According to DFT-r2SCAN, BaNbRuAs2 (I-4m2) has a mean atomic volume of 22.6 Å³ per atom.
At the r²SCAN+rVV10 level, Cs₂PbI₄ (C2/m, no. 12) shows a mean atomic volume of 46.9 Å³ per atom.
According to DFT-r2SCAN, La₂Ag₃Zn (Pmm2, no. 25) has a mean atomic volume of 24.2 Å³ per atom.
According to r²SCAN+rVV10, FrCeCuTe₃ (Cmcm, no. 63) has a mean atomic volume of 35.8 Å³ per atom.